bare Ru(0001), reaction HfCp(OMe)3 → Hf(C5H5)(OMe)2* + OMe* (HfCp(OMe)3 = (cyclopentadienyl)trimethoxohafnium) at a full inhibitor layer of acetic acid (bound by AcOH → C2H3O2* + ½ H2; 7.6 per nm²), less one molecule per cell,, 1.57 nm² cell; r2SCAN+rVV10 (remark: an unconfirmed saddle; the inhibitors move aside, over an unknown barrier); Bader charge of the reacting Ru atom at the transition state: 0.06 e; Bader charge of the reacting Hf atom at the transition state: 2.53 e; Bader charge of the reacting O atom at the transition state: -1.12 e